| crystal | space group | case | method | remark | result |
|---|---|---|---|---|---|
| Hg$_{2}$Zn$_{5}$S$_{5}$Se$_{2}$ | No. 160 | +1.6% biaxial strain in the (0001) plane, other dimensions held | PBEsol | - | direction-averaged hole mass m$_{h}$ (harmonic mean) 0.258 m_0; strain energy E$_{s}$ 4.803 meV/atom; direction-averaged in-plane stress σ$_{ip}$ (positive for tension) 2.280 GPa |
| MgO$_{2}$ | No. 205 | - | vdW-DF-C09 | doubtful | direction-averaged hole mass m$_{h}$ (harmonic mean) 3.464 m_0 |
| ordered MgS$_{0.25}$Se$_{0.75}$ | No. 25 | - | WC+SOC | doubtful | direction-averaged hole mass m$_{h}$ (harmonic mean) 0.568 m_0 |
| ordered Mg$_{0.4}$Cd$_{0.2}$Zn$_{0.4}$Se | No. 119 | - | WC | - | direction-averaged hole mass m$_{h}$ (harmonic mean) 0.697 m_0; isotropic shear modulus μ (Hill approximation) 17.11 GPa; isotropic Young's modulus in the Voigt–Reuss–Hill (VRH) scheme 46.72 GPa; elastic stiffness coefficient c$_{11}$ 88.98 GPa; elastic stiffness coefficient c$_{12}$ 35.25 GPa |
| SbOBr | No. 129 | - | LDA | - | direction-averaged hole mass m$_{h}$ (harmonic mean) 0.783 m_0 |
| C18H10S4 | P-1 | at 4 GPa | rVV10 | doubtful | direction-averaged hole mass m$_{h}$ (harmonic mean) 0.690 m_0 |
| AsFCl2 | Cm | 4 GPa | rev-vdW-DF2 | - | direction-averaged hole mass m$_{h}$ (harmonic mean) 1.239 m_0 |
| ordered Hg$_{0.2}$Zn$_{0.8}$S$_{0.4}$Te$_{0.6}$ | No. 8 | - | PBEsol | - | direction-averaged hole mass m$_{h}$ (harmonic mean) 0.156 m_0 |
| RbMg$_{4}$Sb$_{3}$ | No. 123 | +1% uniaxial strain along [001], other dimensions held | PBEsol | - | direction-averaged hole mass m$_{h}$ (harmonic mean) 0.534 m_0; strain energy E$_{s}$ 0.306 meV/atom; uniaxial stress σ (positive in tension) 0.320 GPa |
| urea (CH$_{4}$N$_{2}$O) | No. 113 | - | r2SCAN+rVV10 | - | direction-averaged hole mass m$_{h}$ (harmonic mean) 4.618 m_0 |
| TiSi2O6 | C2 | +5.4% shear strain between [001] and [010] | LDA | doubtful | direction-averaged hole mass m$_{h}$ (harmonic mean) 2.224 m_0 |
| C$_{6}$BrCl$_{2}$N$_{3}$O$_{6}$ | No. 5 | at 1.5 GPa | r2SCAN+D3(BJ) | doubtful | direction-averaged hole mass m$_{h}$ (harmonic mean) 1.906 m_0 |
| tetragonal AgGaS$_{2}$ | - | - | vdW-DF-C09 | - | direction-averaged hole mass m$_{h}$ (harmonic mean) 0.377 m_0 |
| C$_{5}$RuSe$_{5}$ | No. 15 | - | r2SCAN+rVV10 | - | direction-averaged hole mass m$_{h}$ (harmonic mean) 1.050 m_0 |
| WSCl$_{4}$ | No. 2 | - | rev-vdW-DF2 | doubtful | direction-averaged hole mass m$_{h}$ (harmonic mean) 3.040 m_0 |
| rutile SnO$_{2}$ | - | +3% biaxial strain in the (100) plane, other dimensions held | AM05 | doubtful: the gap is so narrow that the bands may be inverted | direction-averaged hole mass m$_{h}$ (harmonic mean) 2.143 m_0 |
| Cs2CuAuCl2Br4 | I4/mmm | -2% uniaxial strain along [100] | r2SCAN | doubtful | direction-averaged hole mass m$_{h}$ (harmonic mean) 0.305 m_0 |
| LaYScAlO$_{6}$ | No. 146 | - | r2SCAN+rVV10 | - | direction-averaged hole mass m$_{h}$ (harmonic mean) 1.820 m_0 |
| double perovskite Ba$_{2}$MgMoO$_{6}$ | - | - | r2SCAN | doubtful: two programs disagree under PBEsol | direction-averaged hole mass m$_{h}$ (harmonic mean) 1.730 m_0 |
| alpha-PbO | - | +6.75% shear strain between [100] and [001] | SG4 | doubtful | direction-averaged hole mass m$_{h}$ (harmonic mean) 2.414 m_0 |
| Cu$_{2}$MnZrS$_{4}$ | No. 42 | - | AM05 | - | direction-averaged hole mass m$_{h}$ (harmonic mean) 1.001 m_0; maximum local spin moment 4.024 μ_B |
| CdSrSc$_{4}$O$_{8}$ | No. 162 | - | SCAN+rVV10 | doubtful | direction-averaged hole mass m$_{h}$ (harmonic mean) 3.434 m_0 |
| CsHSe | P21/m | - | PBEsol+D4 | - | direction-averaged hole mass m$_{h}$ (harmonic mean) 0.793 m_0 |
| HfGe$_{2}$Si$_{3}$N$_{8}$ | No. 9 | - | PBEsol | doubtful | direction-averaged hole mass m$_{h}$ (harmonic mean) 1.736 m_0 |
| SnBr$_{2}$I$_{2}$ | No. 15 | at 0.5 GPa | LDA | - | direction-averaged hole mass m$_{h}$ (harmonic mean) 1.769 m_0 |
| Bi$_{2}$TeO$_{6}$ | No. 41 | +1.5% biaxial strain in the (001) plane, other dimensions held | PBEsol | - | direction-averaged hole mass m$_{h}$ (harmonic mean) 2.792 m_0; strain energy E$_{s}$ 3.948 meV/atom; direction-averaged in-plane stress σ$_{ip}$ (positive for tension) 3.456 GPa |
| CdMn$_{2}$O$_{4}$ | No. 74 | - | r2SCAN+rVV10 | - | direction-averaged hole mass m$_{h}$ (harmonic mean) 0.953 m_0; maximum local spin moment 4.070 μ_B |
| MgSn5O6 | P4mm | +2% biaxial strain in the (001) plane | rev-vdW-DF2 | - | direction-averaged hole mass m$_{h}$ (harmonic mean) 1.480 m_0; strain energy E$_{s}$ 6.766 meV/atom; direction-averaged in-plane stress σ$_{ip}$ (positive for tension) 3.065 GPa |
| Cd$_{2}$Zn$_{4}$S$_{2}$TeSe$_{3}$ | No. 8 | +2% uniaxial strain along [001] | PBEsol | - | direction-averaged hole mass m$_{h}$ (harmonic mean) 0.223 m_0; strain energy E$_{s}$ 1.822 meV/atom; uniaxial stress σ (positive in tension) 1.315 GPa |
| NaNCO | R3m | - | LDA | - | direction-averaged hole mass m$_{h}$ (harmonic mean) 2.375 m_0 |
| CuAuAl$_{2}$Te$_{4}$ | No. 82 | at 2 GPa | MVS | - | direction-averaged hole mass m$_{h}$ (harmonic mean) 0.438 m_0 |
| SrTlO$_{6}$Br | No. 149 | on the lattice of SrTlO6I | MN15-L | doubtful | direction-averaged hole mass m$_{h}$ (harmonic mean) 7.452 m_0 |